crystal & symmetry & method & result \\
\hline
RhPdAuSn & No. 216 & HSE & calculated electronic band gap 0.00 eV \\
Mg2Rh4InGe & P4/mmm & r²SCAN & ⟨ε_2^inter⟩ (800–2500 nm) 23 \\